First-principles data

## YScO3 (space group Pnma), -3% uniaxial strain along [001], other dimensions held
GW (G0W0 from r²SCAN) results
computed lowest direct band-gap energy E_dir: 6.988 eV
median ħω of optical transitions: 11.07 eV